Simulation summary

crystal & space group & theory & remark & result \\
\hline
AlCu$_2$GaTe$_4$ & No. 82 & r2SCAN+D3(BJ) & - & hole mass (harmonic mean over directions) 0.254 m_e; highest zone-centre vibration of the computed cell 310.8 cm⁻¹; energy of mixing from CuAlTe2 and CuGaTe2 in the I-42d structure 0.802 meV/atom \\
As$_3$Cd$_2$Ge$_2$P & No. 5 & r2SCAN meta-GGA & - & hole mass (harmonic mean over directions) 0.073 m_e; shear modulus (Hill average) 32.85 GPa; Young's modulus (Hill average) 84.20 GPa; Poisson's ratio (Hill average) 0.282; longitudinal speed of sound in a polycrystal 4.516 km/s \\
KLiNaSe$_4$V & No. 82 & r2SCAN meta-GGA & doubtful: two programs disagree under PBEsol & hole mass (harmonic mean over directions) 0.951 m_e \\
CuGaHg$_2$S$_4$ & No. 82 & r2SCAN+D3(BJ)-ATM & doubtful: the gap is so narrow that the bands may be inverted & hole mass (harmonic mean over directions) 0.131 m_e \\